First-principles data

HSE06 gives wurtzite AlN with Zn on 12.5% of the cation sites and Si on 12.5% of the cation sites (stress-free, one quasi-random Al36Zn6Si6N48 cell, single domain) (remark: the same calculation in r2SCAN+rVV10 missed its lab check) a piezoelectric strain constant d$_{33}$ of 4.5 pm/V, a piezoelectric strain constant d$_{31}$ of -2.0 pm/V, a piezoelectric strain constant d$_{15}$ of -2.9 pm/V and a d33,f (clamped film, along c) of 3.41 pm/V.